Relaxed structures from a DFT study of Zr on Y's site next to interstitial H in Y2O3 (Ia-3)

They can include metastable forms, forms that only their symmetry keeps from distorting, and reference structures, such as a clean host or a free molecule. Many lattices were held, and may come from another functional. Learned potentials proposed many of the starting structures, and made any amorphous part.

A supercell with the defect (1 H, 48 O, 31 Y and 1 Zr atoms, charge -1, net moment 1 μB), relaxed in r2SCAN:
81
Lattice="0 10.6089 0 0 0 -10.6089 -10.6089 0 0" pbc="T T T"
Y -7.952 8.306 -10.604
Y -10.488 0.109 -10.502
Y -8.022 2.915 -10.528
Y -2.698 7.673 -10.541
Zr -5.185 10.506 -10.503
O -6.59 1.315 -9.686
O -3.815 3.918 -9.575
O -9.109 6.689 -9.577
O -1.393 9.25 -9.593
O -6.346 9.182 -9.272
O -3.942 1.036 -9.163
H -9.118 1.459 -9.159
O -1.149 1.51 -9.224
O -9.625 3.931 -9.221
O -4.307 6.732 -9.223
O -6.704 4.213 -9.098
O -1.406 6.374 -9.11
O -9.194 9.478 -9.084
Y -5.285 2.648 -8.324
Y -10.602 7.95 -8.301
Y -7.671 0.102 -8.038
Y -8.305 5.313 -7.961
Y -2.992 5.291 -7.955
Y -2.344 10.548 -8.007
Y -10.533 2.57 -7.679
Y -5.264 8.022 -7.653
O -1.36 4.24 -6.815
O -6.663 6.369 -6.818
O -9.219 0.989 -6.676
O -6.359 1.521 -6.711
O -4.251 3.806 -6.682
O -9.557 6.789 -6.676
O -1.059 9.092 -6.681
O -3.923 9.595 -6.73
O -1.499 1.35 -6.363
O -9.094 3.909 -6.357
O -3.801 6.691 -6.353
O -6.805 9.256 -6.384
Y -5.32 0.008 -5.315
Y -7.963 2.298 -5.291
Y -2.631 2.982 -5.322
Y -10.607 5.288 -5.319
Y -5.307 5.306 -5.313
Y -7.944 7.627 -5.325
Y -2.655 8.301 -5.289
Y -0.014 10.602 -5.288
O -1.486 6.679 -4.259
O -3.804 1.383 -4.235
O -6.792 3.922 -4.245
O -9.101 9.223 -4.24
O -9.571 1.489 -3.916
O -1.048 3.813 -3.934
O -6.35 6.802 -3.93
O -4.275 9.121 -3.915
O -6.673 1.045 -3.814
O -3.935 4.258 -3.796
O -9.231 6.339 -3.805
O -1.381 9.546 -3.786
Y -5.314 2.637 -2.96
Y -10.596 7.962 -2.969
Y -8.271 0.002 -2.641
Y -2.99 0.001 -2.644
Y -7.622 5.283 -2.637
Y -2.321 5.329 -2.647
Y -0.002 2.657 -2.318
Y -5.315 7.96 -2.306
O -1.364 1.057 -1.48
O -9.241 4.256 -1.471
O -3.945 6.371 -1.48
O -6.364 3.788 -1.36
O -1.078 6.841 -1.369
O -9.52 9.141 -1.36
O -6.6 9.614 -1.409
O -4.303 1.396 -1.321
O -9.09 1.397 -1.142
O -1.516 3.944 -1.059
O -6.809 6.683 -1.052
O -3.841 9.259 -1.057
Y -2.659 2.307 -0.022
Y -5.328 5.281 -0.001
Y -0.017 5.337 -0.007

A supercell with the defect (1 H, 48 O, 31 Y and 1 Zr atoms, charge -1, net moment 1 μB), relaxed in HSE06:
81
Lattice="0 10.6089 0 0 0 -10.6089 -10.6089 0 0" pbc="T T T"
Y -7.955 8.309 -10.604
Y -10.49 0.108 -10.5
Y -8.021 2.915 -10.529
Y -2.696 7.67 -10.543
Zr -5.188 10.506 -10.502
O -6.592 1.316 -9.677
O -3.818 3.917 -9.574
O -9.113 6.69 -9.574
O -1.395 9.249 -9.584
O -6.352 9.187 -9.271
O -3.943 1.04 -9.168
H -9.12 1.461 -9.158
O -1.148 1.508 -9.226
O -9.615 3.934 -9.222
O -4.297 6.732 -9.224
O -6.703 4.214 -9.102
O -1.405 6.374 -9.114
O -9.198 9.479 -9.086
Y -5.287 2.649 -8.327
Y -10.603 7.95 -8.303
Y -7.672 0.102 -8.036
Y -8.307 5.313 -7.961
Y -2.994 5.292 -7.956
Y -2.344 10.55 -8.006
Y -10.532 2.573 -7.679
Y -5.265 8.022 -7.652
O -1.363 4.244 -6.81
O -6.666 6.368 -6.814
O -9.22 0.999 -6.674
O -6.361 1.519 -6.709
O -4.25 3.808 -6.683
O -9.556 6.787 -6.676
O -1.06 9.096 -6.681
O -3.923 9.589 -6.729
O -1.495 1.354 -6.363
O -9.097 3.91 -6.359
O -3.804 6.691 -6.356
O -6.799 9.252 -6.381
Y -5.321 0.005 -5.315
Y -7.963 2.297 -5.291
Y -2.631 2.986 -5.322
Y -10.607 5.288 -5.319
Y -5.306 5.307 -5.313
Y -7.944 7.623 -5.325
Y -2.654 8.302 -5.29
Y -0.014 10.605 -5.289
O -1.483 6.679 -4.257
O -3.808 1.382 -4.235
O -6.787 3.921 -4.244
O -9.105 9.223 -4.241
O -9.569 1.487 -3.915
O -1.048 3.815 -3.933
O -6.352 6.8 -3.929
O -4.272 9.119 -3.915
O -6.676 1.044 -3.815
O -3.932 4.257 -3.798
O -9.229 6.341 -3.806
O -1.382 9.546 -3.79
Y -5.314 2.636 -2.966
Y -10.597 7.962 -2.975
Y -8.277 0.002 -2.64
Y -2.996 0 -2.645
Y -7.618 5.283 -2.637
Y -2.316 5.327 -2.647
Y -0.002 2.656 -2.315
Y -5.316 7.959 -2.302
O -1.367 1.061 -1.48
O -9.24 4.253 -1.472
O -3.941 6.373 -1.48
O -6.359 3.792 -1.365
O -1.073 6.837 -1.371
O -9.52 9.141 -1.361
O -6.607 9.606 -1.403
O -4.298 1.388 -1.324
O -9.094 1.395 -1.139
O -1.512 3.943 -1.059
O -6.806 6.681 -1.051
O -3.85 9.258 -1.058
Y -2.658 2.303 -0.022
Y -5.325 5.281 -0.002
Y -0.013 5.336 -0.007

A supercell with the defect (1 H, 48 O, 31 Y and 1 Zr atoms, charge -1, net moment 1 μB), relaxed in PBEsol:
81
Lattice="0 10.6089 0 0 0 -10.6089 -10.6089 0 0" pbc="T T T"
Y -7.952 8.311 -10.606
Y -10.487 0.109 -10.499
Y -8.027 2.922 -10.53
Y -2.699 7.666 -10.533
Zr -5.2 10.516 -10.514
O -6.597 1.318 -9.682
O -3.821 3.911 -9.572
O -9.114 6.689 -9.574
O -1.385 9.247 -9.589
O -6.339 9.191 -9.277
O -3.949 1.026 -9.173
H -9.128 1.453 -9.164
O -1.153 1.499 -9.223
O -9.616 3.929 -9.221
O -4.301 6.722 -9.221
O -6.704 4.209 -9.106
O -1.406 6.374 -9.115
O -9.19 9.476 -9.092
Y -5.286 2.647 -8.329
Y -10.601 7.949 -8.307
Y -7.665 0.101 -8.039
Y -8.308 5.311 -7.96
Y -2.998 5.291 -7.954
Y -2.34 10.539 -8.009
Y -10.533 2.567 -7.675
Y -5.255 8.025 -7.646
O -1.365 4.241 -6.805
O -6.666 6.368 -6.809
O -9.216 0.996 -6.678
O -6.362 1.513 -6.711
O -4.25 3.81 -6.684
O -9.552 6.783 -6.679
O -1.06 9.098 -6.683
O -3.921 9.593 -6.718
O -1.49 1.355 -6.362
O -9.103 3.907 -6.361
O -3.807 6.695 -6.355
O -6.795 9.252 -6.387
Y -5.322 0.006 -5.313
Y -7.963 2.295 -5.293
Y -2.629 2.989 -5.32
Y -10.607 5.288 -5.32
Y -5.306 5.309 -5.314
Y -7.942 7.621 -5.325
Y -2.653 8.307 -5.288
Y -0.015 10.604 -5.29
O -1.477 6.682 -4.255
O -3.812 1.384 -4.229
O -6.785 3.922 -4.243
O -9.108 9.223 -4.242
O -9.569 1.484 -3.916
O -1.05 3.822 -3.931
O -6.35 6.798 -3.926
O -4.271 9.126 -3.908
O -6.678 1.049 -3.818
O -3.93 4.259 -3.803
O -9.226 6.343 -3.813
O -1.384 9.545 -3.791
Y -5.315 2.641 -2.971
Y -10.595 7.961 -2.976
Y -8.282 0.005 -2.644
Y -2.999 0.002 -2.643
Y -7.615 5.285 -2.637
Y -2.313 5.33 -2.646
Y -0.005 2.657 -2.313
Y -5.313 7.96 -2.298
O -1.37 1.062 -1.475
O -9.239 4.252 -1.468
O -3.939 6.378 -1.473
O -6.362 3.796 -1.366
O -1.074 6.833 -1.37
O -9.513 9.144 -1.362
O -6.603 9.616 -1.406
O -4.308 1.393 -1.322
O -9.101 1.398 -1.143
O -1.509 3.941 -1.058
O -6.799 6.684 -1.052
O -3.853 9.264 -1.047
Y -2.659 2.297 -0.021
Y -5.325 5.279 -0.002
Y -0.015 5.336 -0.007

A supercell with the defect (1 H, 48 O, 31 Y and 1 Zr atoms, charge -1, net moment 1 μB), relaxed in RPBE:
81
Lattice="0 10.6089 0 0 0 -10.6089 -10.6089 0 0" pbc="T T T"
Y -7.953 8.304 -10.606
Y -10.483 0.113 -10.498
Y -8.026 2.916 -10.526
Y -2.702 7.675 -10.532
Zr -5.187 10.506 -10.505
O -6.6 1.314 -9.694
O -3.809 3.919 -9.58
O -9.103 6.684 -9.583
O -1.392 9.253 -9.602
O -6.339 9.173 -9.277
O -3.947 1.028 -9.154
H -9.122 1.457 -9.161
O -1.15 1.517 -9.226
O -9.629 3.925 -9.223
O -4.311 6.733 -9.224
O -6.702 4.216 -9.092
O -1.404 6.369 -9.102
O -9.193 9.477 -9.077
Y -5.285 2.649 -8.323
Y -10.602 7.948 -8.3
Y -7.671 0.104 -8.039
Y -8.303 5.314 -7.96
Y -2.991 5.289 -7.954
Y -2.345 10.539 -8.01
Y -10.532 2.567 -7.679
Y -5.256 8.026 -7.654
O -1.358 4.243 -6.821
O -6.659 6.365 -6.826
O -9.219 0.985 -6.682
O -6.355 1.528 -6.707
O -4.256 3.797 -6.678
O -9.56 6.796 -6.673
O -1.054 9.083 -6.678
O -3.924 9.601 -6.73
O -1.505 1.346 -6.357
O -9.089 3.913 -6.353
O -6.81 9.26 -6.382
O -3.793 6.688 -6.348
Y -5.322 0.008 -5.313
Y -7.963 2.3 -5.29
Y -2.63 2.98 -5.322
Y -10.607 5.288 -5.319
Y -5.307 5.308 -5.314
Y -7.942 7.63 -5.328
Y -2.654 8.3 -5.287
Y -0.016 10.602 -5.288
O -1.49 6.676 -4.263
O -3.798 1.381 -4.236
O -6.797 3.926 -4.25
O -9.095 9.226 -4.246
O -9.577 1.496 -3.921
O -1.045 3.808 -3.936
O -6.346 6.811 -3.933
O -4.278 9.114 -3.917
O -6.672 1.043 -3.806
O -3.937 4.265 -3.788
O -9.233 6.335 -3.799
O -1.379 9.549 -3.777
Y -5.314 2.64 -2.961
Y -10.595 7.961 -2.967
Y -8.271 0 -2.644
Y -2.99 0.003 -2.644
Y -7.623 5.283 -2.638
Y -2.322 5.331 -2.647
Y -0.004 2.657 -2.319
Y -5.315 7.959 -2.307
O -1.362 1.053 -1.485
O -9.245 4.261 -1.479
O -3.947 6.369 -1.486
O -6.361 3.781 -1.358
O -1.074 6.85 -1.364
O -9.523 9.134 -1.357
O -6.598 9.622 -1.419
O -4.311 1.404 -1.319
O -9.083 1.396 -1.142
O -1.524 3.947 -1.054
O -3.835 9.263 -1.051
O -6.814 6.679 -1.048
Y -2.66 2.307 -0.024
Y -5.327 5.279 -0.003
Y -0.018 5.339 -0.009
